DFT results

* In₂S₄Zn (space group P4̄2m, No. 111): PBEsol mean electron effective mass 0.18 m_e
* S₂Se₄Zr₃ (space group C2/m, No. 12), two-dimensional structure, 1 layer: HSE06+D3(BJ) (remark: doubtful) mean electron effective mass 0.44 m_e